First-principles data

The Ta_Hf–Mg_Hf center in monoclinic hafnium oxide (charge 0, spin 1/2, about C1 symmetry, nucleus: O with 1 Mg at 2.16 Å and 2 Hf at 2.17 to 2.23 Å, with the most spin) was studied in HSE06 (remark: this charge is never the stable one), where its smallest-magnitude principal value of the ¹⁷O hyperfine tensor equals 82.8 MHz, its ¹⁷O principal hyperfine coupling constant (middle by magnitude) equals 83.4 MHz, its oxygen-17 hyperfine interaction tensor eigenvalue farthest from zero equals -301 MHz and its core correction A1c to the ¹⁷O Fermi-contact hyperfine coupling equals 108 MHz.

Within HSE06, the point defect Mn_Zr in monoclinic zirconia (P21/c) (charge 0, spin 3/2, about C1 symmetry, nucleus: O with 1 Mn at 2.03 Å and 3 Zr at 2.18 to 2.29 Å, 2.03 Å from the atom with the most spin) is found to have a smallest-magnitude principal value of the ¹⁷O hyperfine tensor of -0.81 MHz, a ¹⁷O principal hyperfine coupling constant (middle by magnitude) of -1.17 MHz, an oxygen-17 hyperfine interaction tensor eigenvalue farthest from zero of 5.32 MHz and a core correction A1c to the ¹⁷O Fermi-contact hyperfine coupling of -1.39 MHz.